Simulation summary

When Pb3GeO4 (space group Cm) (at 3 GPa) is calculated with rev-vdW-DF2, the volume is 16.7 Å³/atom.